Computed values

formula; space group; system; theory; E_bind (positive means attraction) for C_O••• + Ta_Hf• -> (C_O–Ta_Hf)•••• [eV]; E_bind (positive means attraction) for C_O•• + Ta_Hf• -> (C_O–Ta_Hf)••• [eV]; E_bind (positive means attraction) for C_O• + Ta_Hf• -> (C_O–Ta_Hf)•• [eV]; E_bind (positive means attraction) for C_O′′ + Ta_Hf• -> (C_O–Ta_Hf)′ [eV]; E_bind (positive means attraction) for C_O′′ + Ta_Hf× -> (C_O–Ta_Hf)′′ [eV]
monoclinic HfO2; P21/c; C on O's site next to Ta on Hf's site; hybrid DFT (HSE06); -0.41; 0.11; 0.38; 1.35; 0.38